Simulation summary

1. CsBr₂Cl (Pnma): r²SCAN+rVV10 with independent particles and HSE06's gap independent-particle electronic dielectric constant 3.87, Abbe number 11.5, polarization anisotropy of the absorption onset 0.28 eV, optical absorption coefficient α at 589 nm 0.00 per μm
2. KLi₂As (Pmmn), gap: HSE06, wavelength: 589, thickness: 500: PBE with independent particles and HSE06's gap independent-particle electronic dielectric constant 6.25
3. LaInO2 (R-3m): r²SCAN with independent particles and G0W0's gap independent-particle electronic dielectric constant 6.59
4. LiCuO (I4/mmm): an independent-particle absorption spectrum (r²SCAN, shifted to HSE06's gap) independent-particle electronic dielectric constant 4.88, long-wavelength birefringence in the independent-particle approximation 0.075, static refractive index in the independent-particle approximation 2.21, theoretical absorption onset offset E_onset − Eg 0.67 eV